DFT results

[r2SCAN] Hf4O2N3 (Cm): mean interatomic distance between oxygen and its 4 nearest neighbouring atoms = 2.231 Å, mean interatomic distance between nitrogen and its 4 nearest neighbouring atoms = 2.189 Å